Simulation summary

PBEsol + Landauer transport predicts that the W2N (fcc metal with ordered N in half of its octahedral holes)(001) / bcc Mo(110) junction (listed bottom to top, common cell with 3:8 surface unit cells, peak strain 2%, successive crystals' close-packed directions rotated 8°) (remark: the same calculation in r2SCAN missed its lab check on sharp joins of pure metals; an idealized interface; may not be converged; a lower structure may exist) has an areal resistance of 2.95 fΩ m², an average electron reflection probability R from the lower W2N side of 67.2 %, a R̄ (incident from top Mo) of 79.5 % and a conductance per area from the Landauer formula of 0.2485 ×10¹⁵ S/m².
harmonic transition-state theory on RPBE//rev-vdW-DF2 gives CCHCHCHCC* → CHCHCHC* + C2* on Al-terminated Al3Ti(110) (remark: the barrier may be too low, as DFT didn't follow the whole path) a log10 of the forward rate constant in s⁻¹ at 200 °C of 3.3, a log10 of the forward rate constant in s⁻¹ at 300 °C of 5.1, a log10 of the forward rate constant in s⁻¹ at 400 °C of 6.3 and a log10(k_rev/s⁻¹) at 300 °C, per site at unit coverages of 2.9.
ωB97M-V//ωB97X-D3(BJ) predicts that the reaction LuH3(g) + e⁻ → LuH2(g) + H⁻(g) (remark: not checked against measurements) has a 0 K thermochemical threshold energy of 2.37 eV.
rev-vdW-DF2 predicts that gaseous LaC12H42N3Si6, the monomer of La2(C4H14NSi2)6 (C4H14NSi2 has SMILES C[SiH](C)[N-][SiH](C)C) (from the crystal with space group P-1, 2 formula units per primitive cell) has a permanent electric dipole moment (μ) of 0.02 D and a lowest harmonic vibrational wavenumber of 16 1/cm.
DFT-HSE06 gives substitutional As on the Si site neighboring substitutional Al on the Si site in alpha-quartz silicon(IV) oxide (charge -1, spin 1/2, about C1 symmetry, nucleus: O with 1 As at 1.69 Å and 1 Al at 1.75 Å, 1.69 Å from the atom with the most spin) (remark: this charge is never the stable one) a ¹⁷O isotropic hyperfine coupling constant of -16.4 MHz, an anisotropic part b of the ¹⁷O hyperfine interaction (A∥ = a_iso + 2b) of -11.7 MHz, a ¹⁷O CQ of -7.89 MHz, an asymmetry parameter η of 0.28, a ∫(ρ↑ − ρ↓) dV over the atom's Voronoi cell of 0.059 electrons and an atomic s spin population ρs (PAW sphere) of 0.002 electrons.
r2SCAN+rVV10 on rescaled rev-vdW-DF2 geometries gives the Si_Mo antisite 0.6 Å below the Si-terminated Mo3Si(110) surface (remark: the same calculation in rev-vdW-DF2 missed its lab check on pure metals) a Si_Mo defect formation energy with chemical potentials from solid Si and solid Mo of 1.07 eV and an energy of the impurity at this site relative to the same kind of site 4.1 Å deep (negative means more stable here) of -0.09 eV.
PBEsol on HSE06 geometries gives substitutional N on the O site neighboring antisite Ga on the Zn sublattice in monoclinic indium gallium zinc oxide (P2/m, no. 10) (Ga and Zn ordered in rows, charge +1, spin 1/2, on the O site with 2 Ga and 2 Zn at a mean 2.03 Å, about Cs symmetry, nucleus: Zn with 4 O at 1.93 to 2.02 Å, 2.55 Å from the atom with the most spin) a ⁶⁷Zn electric quadrupole coupling e²qQ/h of 8.49 MHz and a ∫(ρ↑ − ρ↓) dV over the atom's Voronoi cell of 0.027 electrons.
PBEsol on rescaled r2SCAN geometries gives the substitutional Ru-F pair (both on Cu sites) in cubic copper (Fm-3m, no. 225) (pair at r = 4.34 Å, sites 4.37 Å apart in the undistorted lattice, 1 matrix atom neighbouring both, periodic cell of 108 sites) (remark: the same calculation in r2SCAN missed its lab check on indium's pairs in Cu and Ag) a binding energy (positive for attraction) of 0.029 eV.
r2SCAN on HSE06 geometries predicts that N on O's site next to a vacancy of Al in alpha-Al2O3 (R-3c) (charge -3, spin 1/2, about C1 symmetry, nucleus: O with 4 Al at 1.84 to 1.99 Å, 2.62 Å from the atom with the most spin) (remark: in a test radical the isotropic part was over 25% off the all-electron value) has a ¹⁷O isotropic hyperfine coupling constant of -18.2 MHz and an anisotropic part b of the ¹⁷O hyperfine interaction (A∥ = a_iso + 2b) of -7.48 MHz.
harmonic transition-state theory on rev-vdW-DF2 predicts that the surface reaction Ru(C2H5)(ads) + H(ads) → Ru(ads) + C2H6(ads) on Ru(10-11) (remark: this method missed its lab check on barriers; the saddle is only one stage's, and another may be higher; DFT didn't follow the whole path) has a log10 of the forward reaction rate per site in s⁻¹ at unit coverages and 200 °C of 2.4, a log10 of the forward reaction rate per site in s⁻¹ at unit coverages and 300 °C of 4.3, a log10 of the forward reaction rate per site in s⁻¹ at unit coverages and 400 °C of 5.6 and a log10(k_rev/s⁻¹) at 300 °C, per site at unit coverages of 9.6.
r2SCAN+rVV10 predicts that an isolated Nb adatom on W(110) (prior to any reaction with the substrate) (remark: this method missed its lab check) has an energy released on adsorbing a free atom from vacuum (positive if exothermic) of 6.33 eV.
ωB97M-V//ωB97X-D3(BJ) gives the gas-phase dissociation Zr(NH2)(NMe2)2⁻ → Zr(NMe2)2 + NH2⁻ (remark: not checked against measurements; a ground state's spin is unsure; spin-contaminated) an E_diss at 0 K of 3.84 eV.
RPBE//rev-vdW-DF2 gives SiCl3 adsorbed on Mo(110) (remark: the same calculation in rev-vdW-DF2 missed its lab check; some starts fell apart, so it may be short-lived) a formation energy w.r.t. HCl(g) + SiH4(g) + H2(g) of -3.19 eV.
r2SCAN-D4//PBE0-D3(BJ) predicts that the gas-phase reaction Hf(nBu)(NMe2)3 → Hf(NMe2)3 + nBu (remark: not checked against measurements) has a bond dissociation enthalpy, ΔH_298 of 287.5 kJ/mol.
r2SCAN+rVV10 predicts that an individual ruthenium atom adsorbed on the (111) surface of iridium under an equibiaxial compressive strain of 3% has an adatom–Ir bond length (shortest) at the most stable site of 2.48 Å, a zad − z_top(clean) at the lowest-energy site of 1.99 Å, a Bader charge in the ground-state adsorption site of 0.37 e, a magnitude of the Hirshfeld atomic spin population N↑ − N↓ of the adatom at the minimum-energy site of 2.38 μB and an energy of the hcp hollow relative to the fcc hollow of -0.005 eV.
DFT-PBEsol gives the band of the wag of OH2 bonded to Hf (mixed with the rock of OH2 bonded to Hf; bend of OH bonded to two Hf; the lower in wavenumber of 2 such; one mode per cell) on hydroxylated (-111)-oriented monoclinic HfO2 surface with 2.3 × 10¹⁴ terminal OH, 2.3 × 10¹⁴ bridging OH and 2.3 × 10¹⁴ H2O per cm² (A_cell = 1.3 nm²) (remark: not checked against measurements; rough, from few k-points) an IR band intensity per simulation cell (sum over both field directions parallel to the surface) of 110 km/mol.
ωB97M-V//ωB97X-D3(BJ) gives dissociative ionization of gaseous InCl2I into InClI + Cl⁺ + 2 e⁻ by electron impact (remark: not checked against measurements) a 0 K thermochemical threshold energy of 16.65 eV.
DD-PBE0 on HSE06 geometries gives As on N's site in β-Si3N4 (P63/m) (charge -3, spin 1/2, on the N site with 3 Si at a mean 1.74 Å, about C1 symmetry, nucleus: Si with 3 N at 1.80 to 1.98 Å and 1 As at 2.28 Å, 2.28 Å from the atom with the most spin) (remark: this charge is never the stable one) a ∫(ρ↑ − ρ↓) dV over the atom's Voronoi cell of 0.110 electrons.
rev-vdW-DF2 on r2SCAN+rVV10 geometries gives one Si atom on free-standing graphene with a six-atom hole (one ring) whose 6 rim atoms are replaced by N (remark: barely checked against measurements) an adsorption energy E_ads at the most favourable site (referenced to the free atom, positive means bound) of 5.21 eV.
RPBE//r2SCAN+rVV10 gives the reaction H(surface) + HBr(g) → Br(surface) + H2(g) on Si(110), with one H on each top Si atom, after replacing 4.8 H per nm² by Br (1.25 nm² cell) (remark: r2SCAN+rVV10 missed its lab check on metals) an average ΔE of reaction over the coverage range from zero to the present coverage of -0.48 eV and a coverage-averaged reaction energy, 2.4 nm⁻² → this coverage of -0.39 eV.
DFT-r2SCAN gives interstitial Si in cubic trinickel silicide (Pm-3m, no. 221) (Si-Ni dumbbell on the Ni site, approximately along ⟨100⟩) a relaxation volume in a 128-site supercell of 20.5 Å³ and a Bader net charge of the silicon interstitial of 0.77 e.
B2GP-PLYP-D3(BJ)//ωB97X-D3(BJ) predicts that electron ionization of gaseous InCl3(CO) with neutral loss of InCl3 to leave CO⁺ and 2 free electrons (remark: not checked against measurements) has a 0 K thermochemical threshold energy of 14.41 eV.
LAK on r2SCAN geometries predicts that an O atom (bonded to 3 Ga; to 2 Ga and 1 Zn without the defect; 3.00 Å from the defect) at interstitial H (charge -1; as H on metal; nearest metals Ga at 1.5 Å, Ga at 1.8 Å, Ga at 3.0 Å, Ga at 3.1 Å and Ga at 3.2 Å) in amorphous Ga-Zn oxide (Ga:Zn = 5:1) (remark: such values missed their lab check; a learned potential made the glass; usually not the lowest form at this charge; the sign means little, as η is near 1) has a C_Q (e²qQ/h) of ¹⁷O of -3.50 MHz.
r2SCAN+rVV10 gives the reaction Zr-O + H2 → Zr-H + H-O of one molecule with one Zr-O bond in amorphous phase of ZrO2 (one representative bond, d(Zr–O) = 2.02 Å, forming ∠Zr–O–Zr = 107° and 145°, attacked Zr bound to 7 O, leaving O to 3 Zr) (remark: a learned potential made the glass) a ΔE_ZPE (free gas + empty glass → pre-reactive complex) of 0.20 eV.
HISS predicts that interstitial hydrogen in amorphous indium gallium oxide (In:Ga = 3:1) (site-averaged, EF at the CBM, relative to ½H2) (remark: a learned potential made the glass; not checked against measurements) has a formation energy in charge state +1 of -0.60 eV.
DFT-HSE06 gives HfO2 in the monoclinic P21/c phase, La substituting on 3.12% of cation sites and F on 1.56% of anion sites (zero pressure, one Hf31LaO63F SQS) (remark: not checked against measurements) a calculated energy gap (counting any defect levels) of 5.7 eV.
ωB97X-D3(BJ) gives gaseous MgH(NH2)⁻ (doublet, anion of: amidohydridomagnesium) (remark: the ion is at best metastable) a zero-point energy EZP of 0.749 eV, a lowest vibrational frequency in the harmonic approximation of 238 1/cm and a highest harmonic vibrational frequency of 3634 1/cm.
HSE06 + a hydrogenic model with r2SCAN's band mass gives interstitial Li in beta-MoSi2 (P6222) (remark: an unsure finite-size correction; a lower state may be missing; this method missed its lab check) an E(0/+) - E_VBM of 0.54 eV and an E_CBM - E(0/+) of 0.00 eV.
rev-vdW-DF2//r2SCAN+rVV10 gives the reaction Hf* + F* + SiCl4(g) → HfCl* + SiFCl3(g) at a top Hf atom (originally bonded to 6 F) on HfF4(100) (A = 1.52 nm² per surface cell) (remark: not checked against measurements) a reaction energy of the ligand uptake step of -0.23 eV.
r2SCAN+rVV10 gives atomic N adsorbed on θ-TaN(0001), with a full layer of NH in the places of the next N (adsorbate loading of 1.12 per nm²) (remark: an idealized termination; a bond of the surface opens) a Bader charge on the adsorbate (net, positive for electron loss) of -0.89 e, a work function shift upon adsorption of 0.27 eV and an absolute value of the Hirshfeld magnetic moment on the adsorbate of 0.00 μB.
rev-vdW-DF2 predicts that substitutional Hf at the Ni site 2.1 Å below the Al/Ni-terminated NiAl(110) surface (remark: this method missed its lab check on pure metals) has a substitution energy ΔE_sub (Hf source: solid Hf, Ni sink: bulk ferromagnetic Ni) of 1.90 eV and an energy of the impurity at this site relative to the same kind of site 4.2 Å deep (negative means more stable here) of -0.58 eV.
B2GP-PLYP-D3(BJ)//ωB97X-D3(BJ) gives the gas-phase dissociative electron attachment e⁻ + phenol → Ph⁻ + OH (remark: not checked against measurements) a 0 K thermochemical threshold energy of 3.65 eV.